DFT results

We ran r²SCAN+rVV10 on Rb2Pt3USe6 (space group Fmmm) and found that its Rb 4p PDOS per atom integrated over occupied states is 6.0, its VBM-referenced center of mass of the occupied Rb 4p partial DOS is -11.47 eV, its Pt 5d PDOS per atom integrated over occupied states is 8.7, its VBM-referenced center of mass of the occupied Pt 5d partial DOS is -3.07 eV, its U 6d PDOS per atom integrated over occupied states is 2.5 and its U 5f PDOS per atom integrated over occupied states is 2.9.